Calculated properties

MACE-MPA-0 (machine-learned potential) run on Zr2CdN (space group Cmcm) finished: min. optical phonon freq. at Γ (imag. as negative) = 62.80 cm⁻¹
DFT-r2SCAN run on intermetallic WRu2Pt (space group Amm2), -2% (001) biaxial strain finished: mean atomic volume = 14.3 Å3/atom
DFT-HSE06 run on Al5As4Sb (space group Imm2) finished: longest Al–neighbour distance in the first coordination sphere = 2.642 Å
rVV10 run on DyIBr (space group P21/m) finished: near-Fermi-level density of states (DOS, window half-width ≈ 0.2 eV) = 2.295 states/eV per atom, spin polarization around the Fermi energy = -83.03 %, largest atomic spin magnetic moment = 4.227 μ_B
SevenNet-0 (machine-learned potential) run on CoPt6Fe5 (space group Cmmm) finished: mean atomic volume = 13.8 Å3/atom
DFT-r2SCAN run on Y2CoNi4Si3 (space group P-4m2), +1% uniaxial strain along [100] finished: spectral reflectance at 589 nm = 56.03 %, n at 589 nm = 2.558, extinction coefficient k at 589 nm = 3.257, n at 193 nm = 1.806, extinction coefficient k at 193 nm = 1.774
PET-MAD-S 1.6+D3(BJ) (machine-learned potential) run on GeSn2S4Se2 (space group C2/m) (remark: without LO-TO splitting) finished: maximum zone-center phonon frequency (no LO-TO splitting) = 345 cm⁻¹
HSE06+D3 run on HfSn3S6Se2 (space group P3m1), under biaxial strain of +3% in the (10-10) plane, other dimensions fixed finished: mean nearest-neighbour distance = 2.577 Å, minimum distance from Hf to its nearest neighbors = 2.544 Å, longest Hf–neighbour distance in the first coordination sphere = 2.570 Å
DFT-HSE06 run on MgSiO3 post-perovskite, -1.2% [100] uniaxial strain finished: electron band mass = 0.39 m_e
DFT-HSE06 run on lanthanum cobalt gold carbide (La2CoAuC) (space group P4/mmm) finished: near-Fermi-level density of states (DOS, window half-width ≈ 0.2 eV) = 0.407 states/eV per atom, polycrystalline shear modulus in the Voigt-Reuss-Hill approximation = 41.28 GPa, aggregate Young's modulus Y (VRH) = 108.9 GPa, C11 = 179.1 GPa, C12 = 55.04 GPa, C13 = 40.57 GPa
MACE-MPA-0 (machine-learned potential) run on Pb3Hg2Se2Te3 (space group Immm) finished: mean atomic volume = 30.9 Å3/atom
MS-B86bl run on intermetallic Sc2PtGa (space group P4/mmm) finished: mean atomic volume = 18.5 Å3/atom
DFT-HSE06 run on Au2CdGeS4 (space group Pmn21), constrained to the Ag2CdGeS4 lattice finished: strong-absorption edge at α = 10 × 10⁴ cm⁻¹ = 3.232 eV, spectral reflectance at 589 nm = 23.08 %, n at 589 nm = 2.849, n at 193 nm = 2.215, extinction coefficient k at 193 nm = 1.573
PET-OMat-S (machine-learned potential) run on calcium hafnium chloride (CaHfCl6) (space group R-3) finished: polycrystalline shear modulus in the Voigt-Reuss-Hill approximation = 10.71 GPa, aggregate Young's modulus Y (VRH) = 25.11 GPa, C11 = 24.42 GPa, C12 = 0.27 GPa, C13 = 10.03 GPa, C33 = 31.56 GPa
HSE06+D3 run on CB4Cl6O (space group R3m), +1.5% shear deformation between [11-20] and [0001] (remark: doubtful) finished: hole conductivity effective mass (directional harmonic mean) = 4.307 m_e
DFT (LDA) run on indium tin carbide (In2SnC) (space group P63/mmc) finished: mean atomic volume = 19.0 Å3/atom
RPA@r²SCAN run on InAsS2 (space group R-3m) finished: enthalpy of formation = -0.28 eV/atom
DFT-HSE06 run on barium strontium rhodium oxide (Ba3SrRh2O9) (space group P-3m1), external pressure of 6 GPa finished: magnetization M = 0.27 μ_B/atom
MACE-MPA-0 (machine-learned potential) run on platinum aluminum tin oxide (PtAl2SnO6) (space group R3) finished: enthalpy of formation = -1.89 eV/atom
AM05 run on intermetallic Ti3Co4Cu (space group R-3m) finished: enthalpy of formation = -0.35 eV/atom
r²SCAN+rVV10 run on HfSTe (space group P-6m2), constrained to the ReSTe lattice finished: near-Fermi-level density of states (DOS, window half-width ≈ 0.2 eV) = 0.735 states/eV per atom
MS2 run on KTaSe2 (space group P63/mmc) (remark: doubtful: it includes the strain energy of another functional's geometry) finished: enthalpy of formation = -0.97 eV/atom
TPSS run on niobium ruthenium iridium oxide (Nb2RuIrO8) (space group Imm2), +0.5% (001) biaxial strain finished: calculated VBM–CBM gap = 0.00 eV
PET-MAD-S 1.6 (machine-learned potential) run on niobium copper phosphide (Nb6CuP2) (space group P-62m) finished: C44 = 97.12 GPa, Poisson's ratio (Hill) = 0.307, longitudinal sound velocity vl (polycrystalline) = 6.192 km/s, polycrystalline transverse sound velocity = 3.265 km/s, Debye temperature from elastic wave velocities = 431.2 K